DFT results

CaCoN (space group P4₂/mmc, No. 131), (100) surface plane, Co₂N termination above Ca₂N, from the bulk band edges | DFT-HSE06 | electron affinity 4.08 eV
Cs₂LiCo(CN)₆ (space group Fm3̄m, No. 225), (110) surface plane, 2 N termination above 2 C, from the bulk band edges | DFT-HSE06 | electron affinity 2.41 eV
ScGaO₃ (space group C2/c, No. 15), (001) surface plane, 3 O termination above Ga, from the bulk band edges | DFT-HSE06 | electron affinity 2.33 eV
NdP₅ (space group P2₁/m, No. 11), (100) surface plane, Nd termination above 3 P, from the bulk band edges | DFT-r2SCAN (remark: 4f levels left out) | electron affinity 3.72 eV
mercury(II) hydroxide fluoride (space group P2₁2₁2₁, No. 19), (100) surface plane, half a plane of Hg termination above H, from the bulk band edges | DFT-r2SCAN | electron affinity 4.98 eV
Cu₂MoO₅ (space group C2/m, No. 12), (100) surface plane, 2 O termination above Cu, from the bulk band edges | DFT-r2SCAN | electron affinity 5.19 eV
TlCl₂ (space group I4₁/a, No. 88), (001) surface plane, Cl termination above Tl, from the bulk band edges | r2SCAN+rVV10 | electron affinity 5.28 eV
CaZnFe(AsO₄)₂(O₂) (space group P1̄, No. 2), (001) surface plane, half a plane of CaO₂ termination above As, from the bulk band edges | r2SCAN+U | electron affinity 5.65 eV
Ag2Mo2O7 (space group P-1), (010) surface, ending in 2 O over O, from the bulk band edges | DFT-HSE06 | electron affinity 3.76 eV
NaNdSe2 (space group R-3m), (0001) surface, ending in half a plane of Na over Se, from the bulk band edges | r2SCAN+rVV10 (remark: 4f levels left out) | electron affinity 1.64 eV
RhPS (space group Pca21), (001) surface, ending in S over Rh, from the bulk band edges | DFT-r2SCAN | electron affinity 4.09 eV
barium pyrosulfate (space group P1̄, No. 2), (101) surface plane, O termination above O, from the bulk band edges | DFT-r2SCAN | electron affinity 2.18 eV
Bi₆MgNb₃O₁₈ (space group P1, No. 1), (100) surface plane, O termination above Bi, from the bulk band edges | DFT-HSE06 | electron affinity 5.97 eV
yttrium platinum antimonide (space group F4̄3m, No. 216), (100) surface plane, YSb termination above Pt, from the bulk band edges | DFT-HSE06 | electron affinity 2.53 eV
BiCuS₂ (space group Pnma, No. 62), (001) surface plane, S termination above Cu, from the bulk band edges | DFT-HSE06 | electron affinity 4.60 eV
orthoferrite TmFeO₃, (001) surface plane, 2 O termination above O, from the bulk band edges | r2SCAN+U (remark: 4f levels left out) | electron affinity 3.34 eV